We ran PET-OMat-S (machine-learned potential) on Sr3Rh7Cu2 (space group R-3m) (at a pressure of 5 GPa) and found that its cell volume per atom is 18 Å^3/atom.
When Mn2Pt3Zn (space group P-3m1) (on the lattice of Mn2Co3Zn) is calculated with r²SCAN, the magnetic moment per atom is 1.5 Bohr magnetons per atom.
When Y4Rh2Co2BC (space group I4/mmm) (-0.5% axial strain in the [001] direction) is calculated with HSE, the computed Eg is 0.0 eV.
When La3Pd2O7 (space group I4/mmm) is calculated with CHGNet 0.3.0 (machine-learned potential), the cell volume per atom is 14 Å^3/atom.
We ran PET-OMAD-S (machine-learned potential) on ordered In0.5Al0.5Sb (space group R3m) (+2% biaxial strain parallel to (0001)) and found that its lowest zone-center optical phonon frequency (negative if imaginary) is 43.51 cm⁻¹.
When Ti2WRu3Si3 (space group Amm2) is calculated with OFR2, the density of electronic states g(E) within roughly 0.2 eV on either side of the Fermi level is 0.688 states/eV per atom.
We ran r²SCAN on Fe4Co4PtNi (space group Amm2) (-3% axial strain in the [001] direction) and found that its density of electronic states g(E) within roughly 0.2 eV on either side of the Fermi level is 0.740 states/eV per atom, its DOS spin polarization near EF is -68.73 % and its largest local magnetic moment (spin contribution) is 2.955 Bohr magnetons.
We ran MACE-MPA-0 (machine-learned potential) on FePdTi2 (space group P4/mmm) and found that its enthalpy of formation is -0.4 eV/atom.
When Ti3C2Si (space group P63/mmc) (+3% biaxial strain in the (10-10) plane, other dimensions held) is calculated with HSE, the density of electronic states g(E) within roughly 0.4 eV on either side of the Fermi level is 0.263 states/eV per atom, the E_strained − E_unstrained is 31.19 meV per atom and the avg. in-plane stress (+ = tension) is 13.15 GPa.
When C20H14N2S6 (space group P21/c) (at 3 GPa) is calculated with rVV10 (remark: doubtful: the cell isn't fully relaxed), the lowest zone-center optical phonon frequency (negative if imaginary) is 42.28 cm⁻¹.
When PdNi3Ge2 (space group P4mm) is calculated with HSE, the density of electronic states g(E) within roughly 0.2 eV on either side of the Fermi level is 0.121 states/eV per atom.
We ran LDA on RbCN (space group R3m) (using the KCN cell parameters) and found that its computed Eg^dir is 5.496 eV.
When Sc2GeO5 (space group C2/c) (-1% axial strain in the [010] direction) is calculated with rigid-ion Morse (force field), the E_strained − E_unstrained is 0.745 meV per atom and the longitudinal stress in uniaxial tension (+) or compression (−) is -1.888 GPa.
We ran GGA-PBEsol on Ag2FeCuP2O8 (space group P-4) (remark: without LO-TO splitting) and found that its highest-frequency Γ mode without LO–TO splitting is 1016 cm⁻¹.
We ran AM05 on Sc3CoCu2Al3 (space group P-62m) and found that its cell volume per atom is 16 Å^3/atom.
We ran GGA-PBEsol on WPdSi (space group Pnma) and found that its calculated density is 12.50 g cm⁻³, its mean NN distance is 2.409 Å, its a is 6.081 Å, its b-axis length is 3.814 Å, its c-axis lattice parameter is 7.291 Å and its average distance from the W site to its 15 nearest neighbors is 2.896 Å.
We ran r²SCAN on KRb2Ag3BiSb (space group R3m) and found that its lowest zone-center optical phonon frequency (negative if imaginary) is 42.62 cm⁻¹.
We ran WC on SrPtPb (space group P6_3/mmc) and found that its density of electronic states g(E) within roughly 0.2 eV on either side of the Fermi level is 0.494 states/eV per atom.
We ran MS-B86bl on CoNiV4Se8 (space group P-1) (at 10 GPa) and found that its density of electronic states g(E) within roughly 0.4 eV on either side of the Fermi level is 0.609 states/eV per atom.
We ran PET-OMAD-S (machine-learned potential) on Cu4Zr2Te5S (space group Cm) (+4.5% biaxial strain in the (001) plane, other dimensions held) and found that its E_strained − E_unstrained is 32.29 meV per atom and its avg. in-plane stress (+ = tension) is 4.459 GPa.
When MnCoFe6Pt2Ni6 (space group Cm) is calculated with SOGGA11, the density of electronic states g(E) within roughly 0.4 eV on either side of the Fermi level is 1.338 states/eV per atom, the DOS spin polarization near EF is -15.66 % and the largest local magnetic moment (spin contribution) is 2.569 Bohr magnetons.
When Sb4N6O (space group Pnnm) is calculated with MACE-MPA-0 (machine-learned potential) (remark: without LO-TO splitting), the highest-frequency Γ mode without LO–TO splitting is 830 cm⁻¹.
When Hg2Cd4S3Se3 (space group P3m1) (+0.8% biaxial strain parallel to (0001)) is calculated with B3LYP, the computed Eg^dir is 1.228 eV.
When ordered Sn0.75Ge0.25Te (space group P2/c) (-1.5% axial strain in the [001] direction) is calculated with MACE-MPA-0 (machine-learned potential), the cell volume per atom is 31 Å^3/atom.
When C14H8S6 (space group P21/c) (at 1 GPa) is calculated with HSE06+D3(BJ) (remark: doubtful: the cell isn't fully relaxed), the computed Eg is 1.6 eV.
We ran RS-DDH on ZrMo2O8 (space group C2/m) (+0.8% axial strain in the [001] direction) and found that its computed Eg^dir is 4.978 eV.
We ran r²SCAN on CrCo7 (space group P4/mmm) and found that its density of electronic states g(E) within roughly 0.2 eV on either side of the Fermi level is 0.870 states/eV per atom, its DOS spin polarization near EF is 4.27 % and its largest local magnetic moment (spin contribution) is 2.564 Bohr magnetons.
When YScCu2O4 (space group P-3m1) (-3.6% biaxial strain in the (0001) plane) is calculated with HSE, the computed Eg is 3.9 eV.
We ran r²SCAN on In4NP2As (space group P3m1) and found that its cell volume per atom is 24 Å^3/atom.
We ran r²SCAN on NiRuGe2 (space group P21/m) and found that its cell volume per atom is 14 Å^3/atom.
When HfTiVTa2C5 (space group Pm) (+2.4% biaxial strain in the (001) plane, other dimensions held) is calculated with HSE, the computed Eg is 0.0 eV.
When MgBe3SeTe3 (space group R3m) is calculated with B1WC, the computed Eg^dir is 3.617 eV.